Simulation summary

We ran r2SCAN+rVV10 on Mn2Se6Ta in R-3, No. 148 and found that its heat of formation is -0.74 eV atom⁻¹. We ran r2SCAN on O6Se2Ti in P-3, No. 147 (NSP calculation) and found that its heat of formation is -1.60 eV atom⁻¹. We ran LDA on UZrC2 in R-3m and found that its heat of formation is -0.49 eV atom⁻¹. We ran r2SCAN on YCo2GeC in Cmcm and found that its heat of formation is -0.45 eV atom⁻¹. When Sb4Te3Se3 in Cm is calculated with rev-vdW-DF2, the heat of formation is -0.20 eV atom⁻¹. We ran r2SCAN+rVV10 on V5B6 in Cmmm and found that its heat of formation is -0.91 eV atom⁻¹. We ran HSE06+D3 on CdCsSe3Y in Cmcm, No. 63 and found that its heat of formation is -1.59 eV atom⁻¹. When Pb2Pd7Ti in I4/mmm, No. 139 is calculated with r2SCAN, the heat of formation is -0.41 eV atom⁻¹. When α-lanthanum metaborate is calculated with r2SCAN+rVV10, the heat of formation is -3.02 eV atom⁻¹. We ran r2SCAN on Mg3Ga2O6 in I4/mmm and found that its heat of formation is -2.15 eV atom⁻¹. When Ag4Ga2Sr in Cmmm, No. 65 is calculated with r2SCAN+rVV10, the heat of formation is -0.23 eV atom⁻¹. We ran r2SCAN on BiLa3O6 in Ibca, No. 73 and found that its heat of formation is -3.05 eV atom⁻¹.